DFT results

crystal & space group & system & method & remark & result \\
\hline
PbCd4S3Te2 & I4/mmm & - & MACE-MPA-0 (machine-learned potential) & - & E$_{form}$ -0.40 eV atom⁻¹ \\
HfCoPdIn & F$\bar{4}$3m & - & r2SCAN meta-GGA & doubtful & magnetization M 0.44 Bohr magnetons per atom \\
CrInF6 & R-3 & - & DFT (PBEsol) & - & magnetization M 0.38 Bohr magnetons per atom \\
Sr$_{3}$HfTiMnO$_{9}$ & P3m1 & - & mBJ & - & magnetization M 0.20 Bohr magnetons per atom \\
Ca2Ir3As4 & P4mm & - & DFT-LDA & - & cell volume per atom 18.2 Å³ per atom \\
paramelaconite (Cu$_{4}$O$_{3}$) & - & - & DFT (PBEsol) & doubtful & R(589 nm) 26.55 %; refractive index at 589 nm 2.314; extinction coefficient at 589 nm 1.272; refractive index at 193 nm 1.126; extinction coefficient at 193 nm 1.354 \\
Co2Pt4AuNi & P4mm & - & EAM (force field) & - & Voigt–Reuss–Hill shear modulus 51.12 GPa; E$_{Hill}$ 142.2 GPa; C$_{11}$ 329.1 GPa; C$_{12}$ 171.8 GPa; C$_{13}$ 197.7 GPa; C$_{33}$ 212.1 GPa \\
YScNb$_{3}$C$_{4}$ & Cm & -1.2% biaxial strain in the (001) plane & r2SCAN meta-GGA & - & computed VBM–CBM gap 0.00 eV \\